First-principles data

| Crystal | System | Functional | Result |
|---|---|---|---|
| gaseous Mg(NH2)2⁻ | doublet, anion of: diamidomagnesium | ωB97X-D3(BJ) | center-to-ligand Mg-N separation 1.956 Å; ∠N–Mg–N 126 ° |
| gaseous Mg(NH2)(OiPr) | name: amido(isopropoxo)magnesium | ωB97X-D3(BJ) | interatomic distance d(Mg-N) 1.885 Å; interatomic distance d(Mg-O) 1.768 Å; ∠N–Mg–O 179 ° |
| gaseous Mg(iPr-amd)⁺ | singlet, cation of: (N,N'-diisopropylacetamidinato)magnesium | ωB97X-D3(BJ) | center-to-ligand Mg-N separation 1.939 Å; ∠N–Mg–N 71 ° |